First-principles data

crystal  symmetry  case  functional  remark  result
Mg1 O16 P4 Si2 Zn1  No. 12  -  SevenNet-0 (machine-learned potential)  without LO-TO splitting  maximum zone-center phonon frequency (no LO-TO splitting) 1185 cm-1
Si8 Ta1 W3  No. 12  [001]–[010] shear strain: +1.2%  DFT (PBEsol)  -  electronic DOS in a window of about ±0.4 eV centered on the Fermi energy 0.214 states/eV per atom; ΔE vs. the undeformed cell 1.151 meV atom⁻¹; σ_shear 2.232 GPa